α-cristobalite SiO2(101) with 4.9 single silanols per nm², band of the O-H stretch of OH bonded to Si (one mode per cell) at the reacting site before the step Y-O-H* + HfCl4 → Y-O-HfCl3* + HCl (earlier: YCp3 binds at O-H and loses Cp as CpH, then H2O replaces the grafted group's Cp with OH, releasing CpH (twice)), 1.6 nm² cell; PBEsol (remark: one OH had gained or lost an atom beforehand, which the equation doesn't show); mean length of the stretching bonds 0.976 Å